Calculated properties

wurtzite AlN [P63mc], Be on Al's site next to a vacancy of Al, charge -1, spin 3/2, about Cs symmetry, nucleus: N with 3 Al at 1.85 to 1.86 Å, 3.47 Å from the atom with the most spin, mean of 2 alike
functional: PBEsol on HSE06 geometries
remark: a state with opposed spins is lower; the ground state is unsure
isotropic hyperfine parameter A_iso of ¹⁴N: 7.45 MHz
¹⁴N anisotropic hyperfine constant b (A∥ = a + 2b): 7.67 MHz
¹⁴N NQCC: 3.22 MHz
integrated spin magnetization in the atom's Voronoi volume: 0.520 electrons